DFT results

[HLE17] CdKCsS2 (P3m1): CBM effective mass = 0.36 mₑ
[SCAN+rVV10] Sb2SnSe5 (P1), (001) biaxial strain, ε∥ = -2.4%, ε⊥ = 0: theoretical minimum direct band gap = 1.525 eV
[PBEsol] ScIn2GaO6 (P-6m2) (remark: without LO-TO splitting): ω_max(Γ) = 646 1/cm
[PBEsol] TiCuP2 (P4/nmm): bulk modulus B = 147 GPa
[r2SCAN+D3(BJ)] indium(II) sulfide (R3m): theoretical Eg = 1.26 eV; vs measured: InS (orthorhombic, Pnnm): band gap 1.9 eV
[r2SCAN] GaRh2BaP (Fmm2): crystal density = 7.108 g/cm^3, nearest-neighbor distance averaged over all atoms = 2.558 Å, mean bond length at the P site for 4-fold coordination = 2.305 Å
[LDA] SiGe2 (Pnnm): mean density of states in a window of roughly ±0.2 eV centred on EF = 0.332 states/eV per atom
[HSE06+BSE] h-boron nitride, (0001)-plane biaxial strain: -1.2%: binding energy of the lowest zero-momentum exciton = 0.816 eV, energy of the lowest optically active exciton = 5.302 eV, real part of the complex refractive index at 589 nm with excitonic effects = 2.167; vs measured: unstrained BN (3-coordinated, P63/mmc): refractive index 1.952 (at 589 nm, mean over crystal directions); unstrained BN (hBN, P63/mmc): exciton binding energy 149 meV (single crystal, optical absorption and cathodoluminescence)
[HSE06] Cu2MgTe2 (R-3m): average volume per atom = 22.3 Å³/atom
[OFR2] Ir6RuV (P4/mmm): average volume per atom = 13.9 Å³/atom
[PBE0] FeInPbF6 (P3m1) (remark: doubtful: the cell is unstable against strain in DFT): C11 = 46.37 GPa, C12 = 20.46 GPa, C13 = 2.56 GPa, C33 = 24.40 GPa, C44 = -41.04 GPa
[DD-r2SCANH+SOC] MgRb2CsBr5 (Immm): theoretical minimum direct band gap = 6.798 eV